ScHf2Al6 (P6/mmm) / r²SCAN / absorptive part of the interband relative permittivity at 0.5 eV 35 / absorptive part of the interband relative permittivity at 0.75 eV 23 / absorptive part of the interband relative permittivity at 1 eV 21 / absorptive part of the interband relative permittivity at 1.25 eV 23 / absorptive part of the interband relative permittivity at 1.5 eV 23 / absorptive part of the interband relative permittivity at 2 eV 18